We ran r²SCAN with HSE06 band edges on an O self-interstitial (O_i) in X1-lutetium orthosilicate (remark: further charges may be stable) and found that its (0/2−) level relative to the valence band maximum is 2.47 eV and its (0/2−) level's depth below the conduction band minimum is 3.88 eV.

When W on the La site (WLa) in monoclinic RbLaW2O8 (rubidium lanthanum tungstate) (C2/m, No. 12) is calculated with DD-RSH-CAM, the (3+/2+) level relative to the valence band maximum is 3.54 eV, the (3+/2+) level's depth below the conduction band minimum is 3.16 eV, the (2+/+) level relative to the valence band maximum is 4.02 eV, the (2+/+) level's depth below the conduction band minimum is 2.68 eV, the (+/0) level relative to the valence band maximum is 4.92 eV and the (+/0) level's depth below the conduction band minimum is 1.78 eV.

When Pm on the Mo site (PmMo) in hexagonal MoSeS (molybdenum sulfoselenide) (P-6m2, No. 187) (site at 0 0 0, multiplicity 1, Wyckoff letter a) is calculated with r²SCAN+rVV10 with HSE06 band edges (remark: further charges may be stable; 4f levels left out), the (0/−) level relative to the valence band maximum is 0.08 eV and the (0/−) level's depth below the conduction band minimum is 0.91 eV.

We ran HSE06 on Se vacancy in CsTbZnSe3 (Cmcm) (site 8f at 0 0.38 0.56) (remark: further charges may be stable; 4f levels left out) and found that its (2+/+) level relative to the valence band maximum is 1.31 eV, its (2+/+) level's depth below the conduction band minimum is 1.67 eV, its (+/0) level relative to the valence band maximum is 1.34 eV and its (+/0) level's depth below the conduction band minimum is 1.64 eV.